Calculated properties

| formula | symmetry | system | method | remark | result |
|---|---|---|---|---|---|
| the gas-phase reaction NbF5(NH3) → NbF5 + NH3 | - | - | a collision-limit estimate on CCSD(T)//PBE0-D3(BJ) | not checked against measurements | maximum possible log10 k∞ at 200 °C, k∞ in s⁻¹ 4.2; maximum possible log10 k∞ at 300 °C, k∞ in s⁻¹ 6.5; maximum possible log10 k∞ at 400 °C, k∞ in s⁻¹ 8.1 |
| (101) surface of α-cristobalite SiO2 with 4.9 Q³ silanols/nm² | - | band of the symmetric C-H stretch of CH3 bonded to O (one mode per cell) at the reacting site after the step O-H* + Hf(MeCp)2Me(OMe) → O-Hf(MeCp)2(OMe)* + CH4, cell area 1.6 nm² | rev-vdW-DF2 | not checked against measurements; the product may have lower forms | IR band intensity per simulation cell (electric field along the surface normal) 22 km/mol |
| CoCp(CO)2 adsorbed on bare Cu(111) | - | molecular adsorption, coverage 1.14 nm⁻² | r²SCAN+rVV10 | - | surface preparation energy (distortion to the adsorption geometry) 0.10 eV; E(adsorbate in adsorbed geometry) − E(relaxed free adsorbate) 1.49 eV; interaction energy of the strained adsorbate and surface in the distortion/interaction analysis -2.90 eV; Ec^nl contribution to E_ads -0.72 eV |
| amorphous InGaZnO4 with 6.9 OH per nm² | - | reaction O-In(NMe2)2* + H2O → O-In(NMe2)(OH)* + HNMe2 (co-reactant's ligand exchange; following O-H* + In(NMe2)3 → O-In(NMe2)2* + HNMe2; the grafted In is bonded to one O and one OH of the surface), 1.16 nm² cell | r²SCAN+rVV10 | this method missed its lab check on barriers; a barrierless path may exist; one patch of a glass that a learned potential made | transition-state energy relative to the adsorbed state 0.35 eV; apparent barrier referenced to separated reactants -0.37 eV; reverse activation barrier measured from the adsorbed final state 1.11 eV; ΔE‡_overall, largest rise from any state to a subsequent one, desorption step included 1.48 eV |
| In-Zn-O in the amorphous phase (In:Zn at. ratio 1:2) | - | H atom (neighbours Zn at 1.71 Å (which has 4 O), Zn at 1.85 Å (3 O), In at 1.96 Å (4 O); nearest O at 2.42 and 2.52 Å) at an O vacancy holding two H (charge +1; as two H on metals; the missing O was bonded to 1 In and 3 Zn; nearest metals Zn at 1.7 Å, In at 1.9 Å, Zn at 2.2 Å, Zn at 2.7 Å and In at 3.2 Å) | LAK on r²SCAN geometries | a learned potential made the glass; this form is never the stable one in HSE06 | ¹H isotropic hyperfine parameter a 370 MHz; A_min(¹H) (hyperfine principal value of smallest magnitude) 368 MHz; second-strongest principal hyperfine coupling to the hydrogen-1 nucleus 369 MHz; principal hyperfine parameter Aii of ¹H (largest in magnitude) 371 MHz |
| C interstitial at the asymmetric 70° (10 -6 -4 1)/(8 -6 -2 -9) grain boundary in hcp Ru | - | site ranked 29 of 94 by stability with a machine-learned interatomic potential (1 = most stable), 0.99 solute atoms/nm² | RPBE | not checked against measurements | segregation energy vs. lowest-energy bulk site in Ru (E_seg < 0: bound) -0.82 eV |
| rearranged NH2/NH-terminated amorphous Si3N4 after adsorption of 5.2 HCl/nm² | - | removal of one surface atom as SiCl4(g), 1.16 nm² surface cell | r²SCAN+rVV10 | not checked against measurements; a rebuilt layer, which a real surface needn't reach; an upper bound; one patch of a glass that a learned potential made | energy required for removal at the least strongly held site found, any ligands being taken from the surface 4.53 eV |
| hydrogen-terminated Si(001)-2×1 surface, in-plane strain +3.0% (positive = tensile) | - | reaction SiH4(g) + H* → SiH3* + H2(g) (exchange with a surface group; the molecule's Si atom gives one of its own H atoms to the leaving group, and takes the surface's) at a surface Si atom, 2.51 nm² surface cell | rev-vdW-DF2//r²SCAN+rVV10 | not checked against measurements | ΔE_ads before reaction (negative if bound) -0.22 eV; E_rxn (separated products vs. separated reactants) -0.21 eV; ΔE_rxn from the separated reactants to the adsorbed products, prior to desorption -0.23 eV; ΔE_des of the gaseous product 0.02 eV |
| Ti(OMe)4 adsorbed on amorphous HfO2 with 6.7 OH per nm² | - | molecular adsorption, coverage 0.84 nm⁻² | HSE06-D3//r²SCAN+rVV10 | not checked against measurements; one small patch, and a learned potential made the glass; counts from the monomer, though the vapour can be largely dimers; a bond of the surface opens | adsorption energy, defined as E(adsorbate/surface) − E(surface) − E(free adsorbate) -2.50 eV |
| HZO | Pc | Co interstitial, atomically ordered alloy, minimum-energy site along the migration pathway | r²SCAN | a rival form or path lies close; not checked against measurements | V_rel (q = +3, EF = VBM) 16.0 Å3; relaxation volume of the defect with charge +3, electron chemical potential at the CBM 22.2 Å3 |
| P21/c monoclinic phase of ZrO2 with Ca dopants on 3.12% of cation sites and Mo co-dopants on 3.12% | - | fully relaxed, single Zr30CaMoO64 SQS | LDA | not checked against measurements | short lattice constant of the pseudocubic cell 5.086 angstrom; intermediate-length cell edge in the pseudocubic setting 5.184 angstrom; long-axis lattice parameter of the pseudocubic cell 5.231 angstrom |
| reaction CHCCHCHCHO* + O* → CHCCHCHCO* + OH* on the Mo(110) surface | - | - | optB88-vdW//rev-vdW-DF2 | the same calculation in rev-vdW-DF2 missed its lab check | activation energy relative to the separately adsorbed reactants 1.47 eV |